First-principles data

Task: estimate the PBEsol+D4 result for a free-standing 2D crystal of monoclinic NpSe3 (P21/m) (2-layer slab).
Answer: magnetic moment per atom 0.8 Bohr magnetons per atom

Task: estimate the PET-OMat-S (machine-learned potential) result for a neutral antimony antisite on the indium site (SbIn) (site 1 of 4) in trigonal In4Ga2AsSb5 (P3m1) (36-atom supercell, referenced to the pure elements).
Answer: formation enthalpy 1.2 eV

Q: What does PBEsol give for a substitutional titanium impurity at the europium site (TiEu) in fergusonite-type europium orthoniobate (1 out of 4)?
A: The substitution energy E_sub is 0.3 eV.

Task: estimate the mBEEF result for Hf5ZrC3N3 (P3m1).
Answer: DOS within ~0.4 eV of E_F 0.212 states/eV per atom

Task: estimate the HSE06 result for a substitutional fluorine impurity at the nitrogen site (FN) (site 4 of 8) in monoclinic ZnN6 (C2) (doped with 2.78% fluorine).
Answer: theoretical maximum bandgap in the neighbourhood of the Fermi energy 3.151 eV, theoretical electronic gap between occupied and empty levels 3.151 eV, cell spin magnetic moment 2 Bohr magnetons and largest local spin magnetic moment μ_spin 0.608 Bohr magnetons

Q: What does HSE06+BSE give for monoclinic Ge2Mg2Se3Te (Cm)?
A: The median optical excitation energy is 3.116 eV.

Task: estimate the rVV10 result for the neutral molybdenum vacancy (VMo) (site 1 of 3) in orthorhombic NbMo3S4Se4 (Pmm2) (24-atom supercell, referenced to the pure elements).
Answer: formation enthalpy 5.1 eV

Task: estimate the OFR2 result for orthorhombic Co6GaAl5 (Cmmm).
Answer: DOS within ~0.4 eV of E_F 0.508 states/eV per atom